r2SCAN+U+rVV10 run on MgTiMo(PO4)3 (R3c) (remark: the magnetic order is undecided) finished: largest local moment = 1.65 Bohr magnetons, μ_0M = 0.16 T, magnetic energy difference ΔE = E_other − E_FM (lowest-energy other order) = 0.0 meV per magnetic atom
r2SCAN meta-GGA run on LiGe2SiP3 (Pmc21) finished: atomic volume = 20 Å³/atom
r2SCAN meta-GGA run on RbBa7Sc4Nb4O24 (P-4m2) finished: atomic volume = 14 Å³/atom
r2SCAN meta-GGA run on Sr13La2Cu2Pd2Ti6O35 (Cm) finished: largest local moment = 0.94 Bohr magnetons, μ_0M = 0.00 T, magnetic energy difference ΔE = E_other − E_FM (lowest-energy other order) = -92 meV per magnetic atom
r2SCAN meta-GGA run on PdHf8Ge3AsTe8 (R-3m) finished: atomic volume = 25 Å³/atom
r2SCAN+U run on (31-1)-oriented VSbO5 surface (Cc) (remark: with the H2O and NH3 split) finished: H2O adsorption energy minus NH3 adsorption energy on a metal/metalloid cation = -0.31 eV
r2SCAN meta-GGA run on FeIr2Be (Fm-3m) finished: magnetization M = 1.0 μB/atom
r2SCAN+rVV10 run on KCa2La5Eu4 (P-3m1) finished: largest local moment = 7.43 Bohr magnetons, μ_0M = 0.77 T, magnitude of the spin polarisation P at the Fermi energy = 22 %, magnetic energy difference ΔE = E_other − E_FM (lowest-energy other order) = 5 meV per magnetic atom
r2SCAN meta-GGA run on (211)-oriented Fe3Co surface (P4/mmm) finished: E_vac − E_F = 4.3 eV
r2SCAN meta-GGA run on Pt4Cu3Au12 (P6_3/m) finished: atomic volume = 16 Å³/atom
r2SCAN+rVV10 run on MgNiCu2Sb2 (I2_12_12_1) finished: ΔH_f = -0.2 eV per atom
r2SCAN+U run on Lu2MoO6 (P321) finished: crystal density = 7.83 g/cm^3